DFT results

Task: estimate the r²SCAN result for BN: monolayer hexagonal BN with 2 B and 2 O added, and 1 N removed, structure 5ade3f.
Answer: energy from the start -0.33 eV

Task: estimate the PBEsol result for GaN: the GaN(10−10) surface with 1 Ga and 4 H added, structure 77c06a.
Answer: energy from the start -0.91 eV

Task: estimate the r²SCAN result for Si: silicon with 1 As and 2 C added, and 2 Si removed, structure 5c11dc.
Answer: energy from the start -0.37 eV

Q: What does PBEsol give for HfO2: monoclinic HfO2 with 1 Cu, 1 F and 1 H added, and 1 O removed, in charge state +1, structure 2f0e45?
A: The energy from the start is -1.81 eV.

Q: What does PBEsol give for Al2O3: the α-Al2O3(0001) surface with 2 Al and 2 F added, and 1 O removed, structure 4576d5?
A: The energy from the start is -1.09 eV.

Q: What does r²SCAN give for Cu: the Cu(111) surface with 1 Cu, 2 O and 1 S added, structure 4197ae?
A: The energy from the start is -1.48 eV.

Task: estimate the PBEsol result for MgO: MgO with 1 C and 2 O added, and 2 Mg removed, in charge state −2, structure dc8a06.
Answer: energy from the start -1.96 eV

Q: What does r²SCAN give for GaAs: GaAs with 1 B and 2 H added, and 1 Ga removed, in charge state −2, structure 2fd224?
A: The energy from the start is -1.65 eV.

Q: What does PBEsol give for SiO2: α-quartz with 1 F, 1 N and 3 H added, in charge state −1, structure 539f37?
A: The energy from the start is -0.93 eV.

Task: estimate the PBEsol result for C: diamond with 4 H added, in charge state −1, structure 5c9e24.
Answer: energy from the start -1.12 eV

Task: estimate the PBEsol result for SiC: 4H-SiC with 3 N added and 1 C removed, structure e80cc3.
Answer: energy from the start -1.09 eV

Task: estimate the PBEsol result for monoclinic-phase ZrO2 after addition of 1 nitrogen, 1 titanium and 1 hydrogen atoms and removal of 1 Zr (net defect charge −2, structure no. 430015).
Answer: energy from the start -2.19 eV

Q: What does PBEsol give for In2O3: In2O3 with 1 Ga, 1 Sn and 1 H added, and 2 In and 1 O removed, in charge state +2, structure a6b2a3?
A: The energy from the start is -0.04 eV.

Task: estimate the r²SCAN result for InP: InP with 1 P, 1 Si, 1 Zn and 1 H added, and 2 In removed, structure af2189.
Answer: energy from the start -0.61 eV

Q: What does PBEsol give for CdTe: CdTe with 2 Cl added and 3 Te removed, in charge state +2, structure 3cbc6a?
A: The energy from the start is -0.06 eV.